Simulation summary

* ordered In0.8Ga0.2P [Cm, No. 8], neutral antisite Ga on the In sublattice (site 3 of 4), 30-atom cell: PBE0@PBE computed widest gap in the density of states around EF 1.714 eV, computed occupied-unoccupied gap 1.714 eV; vs measured: undoped In0.8Ga0.2P (alloy, F-43m): band gap 1.54 eV (single crystal, 300 K, direct, absorption)